PET-OMAD-S (machine-learned potential) predicts that scheelite SrWO4 [I41/a] (-4.5% biaxial strain in the (001) plane, other dimensions held) has an energy relative to the unstrained cell of 38.85 meV/atom and a mean in-plane stress, positive in tension of -10.90 GPa.
DFT-PBEsol gives SnHfZn2N4 [Pc, No. 7] (+1.5% uniaxial strain along [010]) (remark: doubtful: it includes the strain energy of another functional's geometry) an energy relative to the unstrained cell of 3.867 meV/atom.
PET-OMAD-S (machine-learned potential) predicts that PtMg2Li [Fm-3m, No. 225] (-1% biaxial strain in the (001) plane) has an energy relative to the unstrained cell of 0.798 meV/atom and a mean in-plane stress, positive in tension of -0.785 GPa.
SevenNet-l3i5 (machine-learned potential) gives AlGaNP [Pmm2, No. 25] (+2% biaxial strain in the (001) plane) an energy relative to the unstrained cell of 3.366 meV/atom and a mean in-plane stress, positive in tension of 1.750 GPa.
PET-OMat-S+D3(BJ) (machine-learned potential) gives 2H-gallium(II) sulfide (-1.6% biaxial strain in the (0001) plane) an energy relative to the unstrained cell of 4.777 meV/atom and a mean in-plane stress, positive in tension of -2.293 GPa.
PET-MAD-S 1.6 (machine-learned potential) predicts that ordered W0.75Mo0.25O3 [Amm2, No. 38] (-2% uniaxial strain along [100]) has an energy relative to the unstrained cell of 3.574 meV/atom and a uniaxial stress, positive in tension of -4.162 GPa.
non-SCC DFTB (tight binding) predicts that beta-quartz silica (-1.5% biaxial strain in the (11-20) plane) has an energy relative to the unstrained cell of 3.936 meV/atom and a mean in-plane stress, positive in tension of -3.221 GPa.
PET-MAD-S 1.6 (machine-learned potential) predicts that AlCdY3S7 [P63, No. 173] (+1.5% biaxial strain in the (0001) plane, other dimensions held) has an energy relative to the unstrained cell of 3.386 meV/atom and a mean in-plane stress, positive in tension of 1.567 GPa.